Calculated properties

Compound & Space group & Method & Result \\
\hline
B2 Ga1 P3 & Imm2 & SevenNet-l3i5 (machine-learned potential) & VRH shear modulus G 72.54 GPa; VRH-averaged elastic modulus E 189.0 GPa; Hill-averaged Poisson ratio 0.303; empirically estimated Vickers hardness 10.95 GPa; longitudinal wave velocity of the polycrystalline aggregate 8.321 km s⁻¹; polycrystalline transverse sound velocity 4.427 km s⁻¹ \\
Ca1 Cu1 Ru1 Sr1 Zn6 & Cm & PET-OMat-S (machine-learned potential) & VRH shear modulus G 15.43 GPa; VRH-averaged elastic modulus E 42.45 GPa; max. Γ phonon freq. (computed cell) 290.6 cm⁻¹; Hill-averaged Poisson ratio 0.376; longitudinal wave velocity of the polycrystalline aggregate 3.773 km s⁻¹; polycrystalline transverse sound velocity 1.682 km s⁻¹ \\
Hf3TiZr8N4 & C2/m & SevenNet-l3i5 (machine-learned potential) & VRH shear modulus G 47.65 GPa; VRH-averaged elastic modulus E 126.6 GPa; max. Γ phonon freq. (computed cell) 503.0 cm⁻¹; energy relative to the composition-weighted average of HfZr$_{2}$N and TiZr$_{2}$N in their Immm forms 6.527 meV per atom; Hill-averaged Poisson ratio 0.328; longitudinal wave velocity of the polycrystalline aggregate 4.837 km s⁻¹ \\
Ag2 Cl3 Na1 & I4/mmm & PET-OMat-S+D3(BJ) (machine-learned potential) & VRH shear modulus G 11.68 GPa; VRH-averaged elastic modulus E 32.10 GPa; elastic tensor component C$_{11}$ 57.25 GPa; elastic tensor component C$_{12}$ 39.70 GPa; elastic tensor component C$_{13}$ 30.20 GPa; elastic tensor component C$_{33}$ 68.89 GPa \\
Mg2Y2Rh4Sn3Si & Cm & PET-OMat-S (machine-learned potential) & VRH shear modulus G 44.75 GPa; VRH-averaged elastic modulus E 116.0 GPa; max. Γ phonon freq. (computed cell) 336.6 cm⁻¹; energy relative to the composition-weighted average of MgYRh$_{2}$Sn$_{2}$ and MgYRh$_{2}$Si$_{2}$ in their P$\bar{3}$m1 forms 0.909 meV per atom; Hill-averaged Poisson ratio 0.297; longitudinal wave velocity of the polycrystalline aggregate 4.620 km s⁻¹ \\
Bi1 La1 Te1 & Pnma & PET-OMAD-S (machine-learned potential) & VRH shear modulus G 24.99 GPa; VRH-averaged elastic modulus E 64.70 GPa; Hill-averaged Poisson ratio 0.295; longitudinal wave velocity of the polycrystalline aggregate 3.228 km s⁻¹; polycrystalline transverse sound velocity 1.742 km s⁻¹; Debye temperature derived from elastic moduli 182.4 K \\
Ge1 O6 Ti2 & C222 & rigid-ion Morse (force field) & VRH shear modulus G 18.57 GPa; VRH-averaged elastic modulus E 52.39 GPa; max. Γ phonon freq. (computed cell) 1006 cm⁻¹; Hill-averaged Poisson ratio 0.411; longitudinal wave velocity of the polycrystalline aggregate 6.813 km s⁻¹; polycrystalline transverse sound velocity 2.652 km s⁻¹ \\
B6 C1 Li1 & Amm2 & PET-MAD-S 1.6 (machine-learned potential) & VRH shear modulus G 163.5 GPa; VRH-averaged elastic modulus E 371.3 GPa; Hill-averaged Poisson ratio 0.135; longitudinal wave velocity of the polycrystalline aggregate 12.86 km s⁻¹; polycrystalline transverse sound velocity 8.351 km s⁻¹; Debye temperature derived from elastic moduli 1398 K \\
Sn4GeS4Se6 & Cm & PET-MAD-S 1.6+D3(BJ) (machine-learned potential) & VRH shear modulus G 18.90 GPa; VRH-averaged elastic modulus E 48.59 GPa; Hill-averaged Poisson ratio 0.285 \\
Y5ScN6 & C2/m & PET-OMat-S+D3(BJ) (machine-learned potential) & VRH shear modulus G 128.3 GPa; VRH-averaged elastic modulus E 306.0 GPa; Hill-averaged Poisson ratio 0.192; longitudinal wave velocity of the polycrystalline aggregate 7.674 km s⁻¹; polycrystalline transverse sound velocity 4.737 km s⁻¹; Debye temperature derived from elastic moduli 647.3 K \\
Cd1 Mg2 Se4 Te2 Zn3 & Cm & MACE-MPA-0 (machine-learned potential) & VRH shear modulus G 17.91 GPa; VRH-averaged elastic modulus E 47.38 GPa; max. Γ phonon freq. (computed cell) 273.9 cm⁻¹; energy relative to the composition-weighted average of MgZn$_{2}$Se$_{2}$Te and MgCd$_{2}$Se$_{2}$Te in their Cmc21 forms 11.97 meV per atom; Hill-averaged Poisson ratio 0.323; longitudinal wave velocity of the polycrystalline aggregate 3.857 km s⁻¹ \\
Pt8 Ta1 & I4/mmm & PET-OMat-S (machine-learned potential) & VRH shear modulus G 80.92 GPa; VRH-averaged elastic modulus E 218.8 GPa; elastic tensor component C$_{11}$ 369.8 GPa; elastic tensor component C$_{12}$ 153.4 GPa; elastic tensor component C$_{13}$ 212.9 GPa; elastic tensor component C$_{33}$ 317.1 GPa \\